Calculated properties

amorphous Ga-Zn mixed oxide with a molar Ga-to-Zn ratio of 2:1, O atom (bonded to 2 Ga and 1 Zn; 2.87 Å from the defect) at an O vacancy holding two H (charge +2; as one H on metal and a hydroxyl; the missing O was bonded to 2 Ga and 1 Zn; nearest metals Ga at 1.7 Å, Zn at 2.0 Å, Ga at 2.5 Å, Zn at 2.9 Å and Ga at 3.1 Å) by HSE06 on r²SCAN geometries (remark: such values missed their lab check; a learned potential made the glass; includes a lasting rearrangement of the glass) => oxygen-17 quadrupolar coupling C_Q 4.80 MHz
RuOF4(a) → RuF4(a) + O(a) on the Ru(0001) surface with a preadsorbed silicon density of 11.8 atoms/nm², 1.02 nm² cell by rev-vdW-DF2 (remark: this method missed its lab check on clean surfaces' barriers; the layer has a lower arrangement that the search missed; the surface itself rearranges; no saddle was found on the path; further bonds break past the saddle) => barrier along the proposed path, relative to the gas-phase reactant -6.94 eV, change in peak energy of the proposed reaction pathway from the clean surface, both referenced to the gas phase -2.40 eV
bare β-Ga$_{2}$O$_{3}$ (010) surface, surface O atom (bonded to 4 Ga; 1.6 Å below the adsorbate-free surface's top heavy atom) beside reacted AlMe3 (split into C2H6Al (on Ga and O) and CH3 (on Ga)), 0.73 nm⁻² coverage by r²SCAN ΔSCF on r²SCAN+rVV10 geometries (remark: its lab check passed, but had no case like this; the surface is metastable, as it has a lower form; other products may be lower) => E$_{B}$(O 1s) (adsorbate-free surface E$_{vac}$ = 0, calibrated to one experimental line) 536.85 eV, O 1s relative binding energy (substrate line set to zero) 0.51 eV, initial-state O 1s chemical shift referenced to the substrate signal 0.83 eV, O 1s final-state shift vs. the substrate line -0.32 eV
the reaction CF3C(O)O* → CF3CO* + O* on Ir(100) by rev-vdW-DF2 (remark: this method missed its lab check) => activation barrier relative to the adsorbed reactant 0.53 eV
hafnon (hafnium orthosilicate), complex formed by F replacing O and a Hf vacancy, charge 0, spin 1/2, about C1 symmetry, nucleus: Si with 4 O at 1.60 to 1.69 Å, 1.69 Å from the atom with the most spin by DFT-HSE06 (remark: this charge is never the stable one; the isotropic part lacks core polarization) => ²⁹Si isotropic hyperfine coupling constant 33.0 MHz, axial component b of the ²⁹Si hyperfine tensor (A∥ = a + 2b) -0.99 MHz
amorphous mixed oxide of indium, gallium and zinc in the atomic proportions 3:1:1, O atom (bonded to 3 In and 1 Ga; 3.65 Å from the defect) at interstitial H (charge +1; as a hydroxyl; nearest metals Zn at 2.2 Å, In at 2.4 Å, In at 2.6 Å, Ga at 2.6 Å and In at 2.9 Å) by LAK on r²SCAN geometries (remark: such values missed their lab check; a learned potential made the glass) => oxygen-17 quadrupolar coupling C_Q -3.22 MHz
rocksalt magnesia, Ni replacing Mg, spin state with total moment 1 μB for defect charge +1 and 2 μB for defect charge 0 by DFT-r2SCAN => offset ΔQ of the potential energy curve minima for charge states +1 and 0 1.41 amu^½ Å, largest atom displacement on changing charge state, +1/0 0.15 Å
α-cristobalite SiO$_{2}$(101) with a single-silanol surface concentration of 4.9 × 10¹⁴ cm⁻², reaction Zr-O-H* + ZrCl4 → Zr-O-ZrCl3* + HCl (next cycle's ligand exchange; following O-H* + ZrCl4 → O-ZrCl3* + HCl and then O-ZrCl3* + H2O → O-ZrCl2(OH)* + HCl and then O-ZrCl2(OH)* + H2O → O-ZrCl(OH)2* + HCl and then O-ZrCl(OH)2* + H2O → O-Zr(OH)3* + HCl; the grafted Zr is bonded to one O and one OH of the surface), cell area 1.63 nm² by transition-state theory on HSE06-D3(BJ)//r²SCAN+rVV10 (remark: r2SCAN+rVV10 missed its lab check on barriers; a lower path may exist; the products lie above the transition state) => log10(k/s⁻¹) from the adsorbed state at 100 °C -0.9, log10(k/s⁻¹) from the adsorbed state at 200 °C 2.0, log10(k/s⁻¹) from the adsorbed state at 300 °C 3.9, log10(k/s⁻¹) from the adsorbed state at 400 °C 5.2